1. orthorhombic IrY<sub>3</sub> (space group Pnma, No. 62), structure optimized with r2SCAN, axes chosen so that b > a > c: HSE ballistic-limit conductance per cross-sectional area, current crossing the (001) plane 0.248 ×10¹⁵ S/m², ballistic-limit conductance per cross-sectional area, current crossing the (100) plane 0.193 ×10¹⁵ S/m², ballistic-limit conductance per cross-sectional area, current crossing the (010) plane 0.218 ×10¹⁵ S/m², ballistic-limit conductance per cross-sectional area, current crossing the (110) plane 0.202 ×10¹⁵ S/m², ballistic-limit conductance per cross-sectional area, current crossing the (101) plane 0.225 ×10¹⁵ S/m², ballistic-limit conductance per cross-sectional area, current crossing the (011) plane 0.244 ×10¹⁵ S/m²
2. cubic BaPdSi (space group P2<sub>1</sub>3, No. 198), r²SCAN geometry: r²SCAN+SOC ballistic-limit conductance per cross-sectional area, current crossing the (001) plane 0.156 ×10¹⁵ S/m², ballistic-limit conductance per cross-sectional area, current crossing the (110) plane 0.163 ×10¹⁵ S/m², ballistic-limit conductance per cross-sectional area, current crossing the (111) plane 0.165 ×10¹⁵ S/m²
3. tetragonal B<sub>2</sub>C<sub>2</sub>La (space group P4/mbm, No. 127), r²SCAN geometry: r²SCAN+SOC ballistic-limit conductance per cross-sectional area, current crossing the (001) plane 0.334 ×10¹⁵ S/m², ballistic-limit conductance per cross-sectional area, current crossing the (100) plane 0.479 ×10¹⁵ S/m², ballistic-limit conductance per cross-sectional area, current crossing the (110) plane 0.482 ×10¹⁵ S/m², ballistic-limit conductance per cross-sectional area, current crossing the (101) plane 0.391 ×10¹⁵ S/m², ballistic-limit conductance per cross-sectional area, current crossing the (111) plane 0.411 ×10¹⁵ S/m²
4. tetragonal Hf<sub>2</sub>Si (space group I4/mcm, No. 140), r²SCAN geometry: LAK ballistic-limit conductance per cross-sectional area, current crossing the (001) plane 0.486 ×10¹⁵ S/m², ballistic-limit conductance per cross-sectional area, current crossing the (100) plane 0.261 ×10¹⁵ S/m², ballistic-limit conductance per cross-sectional area, current crossing the (110) plane 0.254 ×10¹⁵ S/m², ballistic-limit conductance per cross-sectional area, current crossing the (101) plane 0.428 ×10¹⁵ S/m², ballistic-limit conductance per cross-sectional area, current crossing the (111) plane 0.391 ×10¹⁵ S/m²
5. LaMgRh (space group Pnma), r2SCAN structure, axes b < a < c: HSE ballistic-limit conductance per cross-sectional area, current crossing the (001) plane 0.199 ×10¹⁵ S/m², ballistic-limit conductance per cross-sectional area, current crossing the (100) plane 0.257 ×10¹⁵ S/m², ballistic-limit conductance per cross-sectional area, current crossing the (010) plane 0.349 ×10¹⁵ S/m², ballistic-limit conductance per cross-sectional area, current crossing the (110) plane 0.330 ×10¹⁵ S/m², ballistic-limit conductance per cross-sectional area, current crossing the (101) plane 0.254 ×10¹⁵ S/m², ballistic-limit conductance per cross-sectional area, current crossing the (011) plane 0.346 ×10¹⁵ S/m²
6. L21 AlNi<sub>2</sub>V, r²SCAN geometry: LAK (remark: the lattice has imaginary phonons at 295 K in one or more functionals) ballistic-limit conductance per cross-sectional area, current crossing the (001) plane 0.640 ×10¹⁵ S/m², ballistic-limit conductance per cross-sectional area, current crossing the (110) plane 0.669 ×10¹⁵ S/m², ballistic-limit conductance per cross-sectional area, current crossing the (111) plane 0.698 ×10¹⁵ S/m²
7. 1T-Se<sub>2</sub>Ti, r²SCAN geometry: r²SCAN+SOC (remark: without dispersion, so weakly bound layers or chains may lie too far apart; it has a gap, or nearly one, in some functional, so may be no metal; the lattice has imaginary phonons at 295 K in one or more functionals) ballistic-limit conductance per cross-sectional area, current crossing the (0001) plane 0.0320 ×10¹⁵ S/m², ballistic-limit conductance per cross-sectional area, current crossing the (10-10) plane 0.0990 ×10¹⁵ S/m², ballistic-limit conductance per cross-sectional area, current crossing the (11-20) plane 0.100 ×10¹⁵ S/m², ballistic-limit conductance per cross-sectional area, current crossing the (10-11) plane 0.0915 ×10¹⁵ S/m²
8. hexagonal Al<sub>3</sub>Zr<sub>4</sub> (space group P6/mmm, No. 191): TASK (remark: not checked against measurements) ballistic-limit conductance per cross-sectional area, current crossing the (0001) plane 0.476 ×10¹⁵ S/m², ballistic-limit conductance per cross-sectional area, current crossing the (10-10) plane 0.316 ×10¹⁵ S/m², ballistic-limit conductance per cross-sectional area, current crossing the (11-20) plane 0.313 ×10¹⁵ S/m², ballistic-limit conductance per cross-sectional area, current crossing the (10-11) plane 0.458 ×10¹⁵ S/m², direction-averaged specific Sharvin conductance 0.415 ×10¹⁵ S/m²
9. tetragonal Au<sub>2</sub>InLu<sub>2</sub> (space group P4/mbm, No. 127), r²SCAN geometry: r²SCAN ballistic-limit conductance per cross-sectional area, current crossing the (001) plane 0.647 ×10¹⁵ S/m², ballistic-limit conductance per cross-sectional area, current crossing the (100) plane 0.319 ×10¹⁵ S/m², ballistic-limit conductance per cross-sectional area, current crossing the (110) plane 0.306 ×10¹⁵ S/m², ballistic-limit conductance per cross-sectional area, current crossing the (101) plane 0.623 ×10¹⁵ S/m², ballistic-limit conductance per cross-sectional area, current crossing the (111) plane 0.602 ×10¹⁵ S/m²
10. orthorhombic CaPdSn<sub>2</sub> (space group Cmcm, No. 63), after r2SCAN structural relaxation, unit cell with a < c < b: HSE ballistic-limit conductance per cross-sectional area, current crossing the (111) plane 0.419 ×10¹⁵ S/m²
11. orthorhombic Ga<sub>3</sub>Hf<sub>2</sub> (space group Fdd2, No. 43), structure optimized with r2SCAN, axes chosen so that b > a > c: GGA-PBEsol ballistic-limit conductance per cross-sectional area, current crossing the (001) plane 0.505 ×10¹⁵ S/m², ballistic-limit conductance per cross-sectional area, current crossing the (100) plane 0.354 ×10¹⁵ S/m², ballistic-limit conductance per cross-sectional area, current crossing the (010) plane 0.330 ×10¹⁵ S/m², ballistic-limit conductance per cross-sectional area, current crossing the (110) plane 0.347 ×10¹⁵ S/m², ballistic-limit conductance per cross-sectional area, current crossing the (101) plane 0.468 ×10¹⁵ S/m², ballistic-limit conductance per cross-sectional area, current crossing the (011) plane 0.483 ×10¹⁵ S/m²
12. LuNiSn4 (space group Cmmm), r2SCAN structure, axes a < c < b: r²SCAN ballistic-limit conductance per cross-sectional area, current crossing the (001) plane 0.415 ×10¹⁵ S/m², ballistic-limit conductance per cross-sectional area, current crossing the (100) plane 0.486 ×10¹⁵ S/m², ballistic-limit conductance per cross-sectional area, current crossing the (010) plane 0.183 ×10¹⁵ S/m², ballistic-limit conductance per cross-sectional area, current crossing the (110) plane 0.482 ×10¹⁵ S/m², ballistic-limit conductance per cross-sectional area, current crossing the (101) plane 0.442 ×10¹⁵ S/m², ballistic-limit conductance per cross-sectional area, current crossing the (011) plane 0.411 ×10¹⁵ S/m²
13. tetragonal B<sub>2</sub>GaIr<sub>5</sub>Mg<sub>2</sub> (space group P4/mbm, No. 127), r²SCAN geometry: LAK ballistic-limit conductance per cross-sectional area, current crossing the (001) plane 0.536 ×10¹⁵ S/m², ballistic-limit conductance per cross-sectional area, current crossing the (100) plane 0.365 ×10¹⁵ S/m², ballistic-limit conductance per cross-sectional area, current crossing the (110) plane 0.339 ×10¹⁵ S/m², ballistic-limit conductance per cross-sectional area, current crossing the (101) plane 0.528 ×10¹⁵ S/m², ballistic-limit conductance per cross-sectional area, current crossing the (111) plane 0.520 ×10¹⁵ S/m²
14. BaPd4B (space group Pnma), r2SCAN structure, axes b < a < c: GGA-PBEsol ballistic-limit conductance per cross-sectional area, current crossing the (001) plane 0.170 ×10¹⁵ S/m², ballistic-limit conductance per cross-sectional area, current crossing the (100) plane 0.349 ×10¹⁵ S/m², ballistic-limit conductance per cross-sectional area, current crossing the (010) plane 0.236 ×10¹⁵ S/m², ballistic-limit conductance per cross-sectional area, current crossing the (110) plane 0.285 ×10¹⁵ S/m², ballistic-limit conductance per cross-sectional area, current crossing the (101) plane 0.319 ×10¹⁵ S/m², ballistic-limit conductance per cross-sectional area, current crossing the (011) plane 0.227 ×10¹⁵ S/m²
15. hexagonal La<sub>7</sub>Rh<sub>3</sub> (space group P6<sub>3</sub>mc, No. 186), r²SCAN geometry: GGA-PBEsol ballistic-limit conductance per cross-sectional area, current crossing the (0001) plane 0.304 ×10¹⁵ S/m², ballistic-limit conductance per cross-sectional area, current crossing the (10-10) plane 0.229 ×10¹⁵ S/m², ballistic-limit conductance per cross-sectional area, current crossing the (11-20) plane 0.230 ×10¹⁵ S/m², ballistic-limit conductance per cross-sectional area, current crossing the (10-11) plane 0.287 ×10¹⁵ S/m²
16. NbSiAs (space group P4/nmm), r2SCAN structure: LAK ballistic-limit conductance per cross-sectional area, current crossing the (001) plane 0.146 ×10¹⁵ S/m², ballistic-limit conductance per cross-sectional area, current crossing the (100) plane 0.169 ×10¹⁵ S/m², ballistic-limit conductance per cross-sectional area, current crossing the (110) plane 0.169 ×10¹⁵ S/m², ballistic-limit conductance per cross-sectional area, current crossing the (101) plane 0.171 ×10¹⁵ S/m², ballistic-limit conductance per cross-sectional area, current crossing the (111) plane 0.170 ×10¹⁵ S/m²
17. cubic Cd<sub>3</sub>In (space group Pm-3m, No. 221), r²SCAN geometry: GGA-PBEsol (remark: the lattice has imaginary phonons at 295 K in one or more functionals) ballistic-limit conductance per cross-sectional area, current crossing the (001) plane 0.877 ×10¹⁵ S/m², ballistic-limit conductance per cross-sectional area, current crossing the (110) plane 0.872 ×10¹⁵ S/m², ballistic-limit conductance per cross-sectional area, current crossing the (111) plane 0.865 ×10¹⁵ S/m²
18. TiP-type AsZr, r²SCAN geometry: r²SCAN+SOC ballistic-limit conductance per cross-sectional area, current crossing the (0001) plane 0.207 ×10¹⁵ S/m², ballistic-limit conductance per cross-sectional area, current crossing the (10-10) plane 0.284 ×10¹⁵ S/m², ballistic-limit conductance per cross-sectional area, current crossing the (11-20) plane 0.291 ×10¹⁵ S/m², ballistic-limit conductance per cross-sectional area, current crossing the (10-11) plane 0.281 ×10¹⁵ S/m²
19. tetragonal AsCu<sub>2</sub> (space group P4/nmm, No. 129), r²SCAN geometry: r²SCAN ballistic-limit conductance per cross-sectional area, current crossing the (001) plane 0.612 ×10¹⁵ S/m², ballistic-limit conductance per cross-sectional area, current crossing the (100) plane 0.776 ×10¹⁵ S/m², ballistic-limit conductance per cross-sectional area, current crossing the (110) plane 0.772 ×10¹⁵ S/m², ballistic-limit conductance per cross-sectional area, current crossing the (101) plane 0.723 ×10¹⁵ S/m², ballistic-limit conductance per cross-sectional area, current crossing the (111) plane 0.746 ×10¹⁵ S/m²
20. orthorhombic PdSrTl<sub>2</sub> (space group Cmcm, No. 63), after r2SCAN structural relaxation, unit cell with a < c < b: GGA-PBEsol ballistic-limit conductance per cross-sectional area, current crossing the (111) plane 0.507 ×10¹⁵ S/m²
21. SrPd2Bi2 (space group P4/nmm), r2SCAN structure: r²SCAN+SOC (remark: without dispersion, so weakly bound layers or chains may lie too far apart) ballistic-limit conductance per cross-sectional area, current crossing the (001) plane 0.188 ×10¹⁵ S/m², ballistic-limit conductance per cross-sectional area, current crossing the (100) plane 0.393 ×10¹⁵ S/m², ballistic-limit conductance per cross-sectional area, current crossing the (110) plane 0.381 ×10¹⁵ S/m², ballistic-limit conductance per cross-sectional area, current crossing the (101) plane 0.376 ×10¹⁵ S/m², ballistic-limit conductance per cross-sectional area, current crossing the (111) plane 0.370 ×10¹⁵ S/m²
22. tetragonal Hf<sub>2</sub>Ni<sub>2</sub>Sn (space group P4/mbm, No. 127): GGA-PBEsol (remark: not checked against measurements; the lattice has imaginary phonons at 295 K in one or more functionals) ballistic-limit conductance per cross-sectional area, current crossing the (001) plane 0.708 ×10¹⁵ S/m², ballistic-limit conductance per cross-sectional area, current crossing the (100) plane 0.282 ×10¹⁵ S/m², ballistic-limit conductance per cross-sectional area, current crossing the (110) plane 0.271 ×10¹⁵ S/m², ballistic-limit conductance per cross-sectional area, current crossing the (101) plane 0.653 ×10¹⁵ S/m², ballistic-limit conductance per cross-sectional area, current crossing the (111) plane 0.612 ×10¹⁵ S/m², direction-averaged specific Sharvin conductance 0.452 ×10¹⁵ S/m²
23. TiP-type AsHf (space group P6<sub>3</sub>/mmc, No. 194), r²SCAN geometry: HSE ballistic-limit conductance per cross-sectional area, current crossing the (0001) plane 0.210 ×10¹⁵ S/m², ballistic-limit conductance per cross-sectional area, current crossing the (10-10) plane 0.284 ×10¹⁵ S/m², ballistic-limit conductance per cross-sectional area, current crossing the (11-20) plane 0.288 ×10¹⁵ S/m², ballistic-limit conductance per cross-sectional area, current crossing the (10-11) plane 0.280 ×10¹⁵ S/m²
24. La2Zn3Ge6 (space group Cmcm), r2SCAN structure, axes c < a < b: GGA-PBEsol ballistic-limit conductance per cross-sectional area, current crossing the (001) plane 0.263 ×10¹⁵ S/m², ballistic-limit conductance per cross-sectional area, current crossing the (100) plane 0.259 ×10¹⁵ S/m², ballistic-limit conductance per cross-sectional area, current crossing the (010) plane 0.123 ×10¹⁵ S/m², ballistic-limit conductance per cross-sectional area, current crossing the (110) plane 0.255 ×10¹⁵ S/m², ballistic-limit conductance per cross-sectional area, current crossing the (101) plane 0.283 ×10¹⁵ S/m², ballistic-limit conductance per cross-sectional area, current crossing the (011) plane 0.258 ×10¹⁵ S/m²